Simulation summary

When beryllium-doped SiGe (F-43m) with a dopant concentration of 3.7×10²⁰ atoms/cm³ (1.56% of the silicon replaced) (ordered alloy phase, periodic dopants in the neutral charge state, undoped r2SCAN lattice vectors, spin-orbit effects omitted) is calculated with TASK on r²SCAN geometries (remark: not checked against measurements), the theoretical band gap E_g of the undoped host is 1.105 eV.
We ran HSE on the Fe_Ga-Sn_Ga complex in alpha-GaN (spin magnetic moments of 5 and 4 μB in charge states +1 and 0, respectively, metastable in charge state 0) (remark: such barriers missed their lab check, and real ones can be far lower) and found that its height of the crossing point above the initial-state minimum in the configuration coordinate diagram, electron capture at q = +1 is 0.10 eV, its Marcus activation energy for electron capture by the defect in charge state +1 is 0.08 eV, its classical activation energy for hole capture at charge 0, from the CC diagram is 1.31 eV and its Marcus barrier for hole capture in charge state 0 is 1.36 eV.
When one added water molecule (whole or as two hydroxyls) in amorphous In-Zn oxide (In:Zn = 2:1) (charge 0, as two hydroxyls, with O bonded to In at 2.26 Å, In at 2.27 Å, In at 2.31 Å, and O bonded to Zn at 1.99 Å, In at 2.18 Å, Zn at 2.25 Å) is calculated with r²SCAN (remark: a learned potential made the glass), the highest harmonic LVM wavenumber of the defect in a rigid host is 3438 1/cm and the avg. Bader charge per atom of that O is -1.27 e.
When the F_O-Fe_Ga complex in monoclinic Ga2O3 (global-minimum configuration found for each charge state) is calculated with DD-r²SCAN (remark: the pair may not be bound; not checked against measurements), the double donor level (+2/+1) above E_v is 0.62 eV, the pressure coefficient of ε(+2/+1) − E_V is 13 meV/GPa and the pressure dependence of the (+2/+1) level depth below E_C, d(E_C − E_T)/dP is 31 meV/GPa.
We ran BEEF-vdW on rev-vdW-DF2 geometries on an ordered monolayer of the alcohol C10H5F17O (R-OH → RO* + H*, R = 1H,1H,2H,2H-perfluorodecyl, H* on a surface anion) on bare tetragonal SrTiO3(001), TiO2-ended (remark: this kind of calculation missed its lab check) and found that its SAM packing density with the lowest energy per adsorbate (1.65 vs 2.2 vs 3.3) is 1.65 molecules/nm².
We ran harmonic transition-state theory on r²SCAN+rVV10//rev-vdW-DF2 on the elementary step Si2H6_ad → 2 SiH3_ad on Mo(110) with a Br precoverage of 3.6 × 10¹⁴ atoms/cm² (supercell area of 1.12 nm²) (remark: the same calculation in rev-vdW-DF2 missed its lab check on clean surfaces' barriers; an adsorbed state may be short-lived; the barrier may be far too high, as the path may not begin at the reactant's lowest pose; only an estimate, as no saddle converged) and found that its log10 of the reverse rate coefficient in s⁻¹ per surface site at 300 °C, for unit coverages of the reacting species is 4.0.
When F⁻-induced Si–Si bond scission in the silicon model cluster Si(SiH3)(OH)2–SiH3 in water (1 further explicit water, etchant at 1 mol/L, associative path) is calculated with r²SCAN-D4/SMD//B3LYP-D4 (remark: this method missed its lab check; with so few waters the barrier may be far off), the Gibbs energy of activation at 25 °C taken as the largest increase from the reactants or any preceding minimum is 24.3 kJ mol⁻¹ and the lg(k/s⁻¹) per bond from Eyring theory at 25 °C and c(etchant) = 1 mol/L is 8.5.
We ran PBE0-D3(BJ) on r²SCAN+rVV10 geometries on the reaction Sn-O + H2 → Sn-H + H-O of one molecule with one Sn-O bond in ZnSnO3 (amorphous) (one scissile bond of 1.96 Å picked for a low-energy TS, attacked Sn centre bearing 5 O, departing O bearing 2 Zn and 1 Sn at 104° and 124° to the scissile bond) (remark: a learned potential made the glass) and found that its theoretical Γ-point band gap of the cell before the molecule is introduced is 3.16 eV and its theoretical E_g(Γ) of the cell in the reactant complex is 3.23 eV.